Simulation summary

Crystal & Space group & Method & VB1–VB2 splitting [eV] \\
\hline
K$_2$BaMo$_2$O$_8$ & R-3m & r2SCAN meta-GGA & 0.06 \\
Ba2DyAg5S6 & C2/m & r2SCAN meta-GGA & 0.33 \\
Zn$_3$PI$_3$ & Pm & r2SCAN+rVV10 & 0.00 \\
HfSn(BO$_3$)$_2$ & R-3 & r2SCAN meta-GGA & 1.23 \\
ZnPdPt2O6 & Cmmm & r2SCAN meta-GGA & 0.95 \\
Tl3Er3ZrSe8 & R-3m & r2SCAN+rVV10 & 0.72 \\
In$_5$Se$_5$Cl & P2$_1$/m & r2SCAN+rVV10 & 0.28 \\
LiAg5F6 & C2/m & r2SCAN meta-GGA & 0.04 \\
Rb2PdTe2 & Immm & r2SCAN+rVV10 & 0.17 \\
Rb$_3$LiCe$_2$Se$_6$ & C2/m & r2SCAN+rVV10 & 0.00 \\
C$_{12}$H$_{14}$ClNO$_2$S & P-1 & r2SCAN+rVV10 & 0.00 \\
NdCuS$_2$ & P2$_1$/c & r2SCAN meta-GGA & 0.00 \\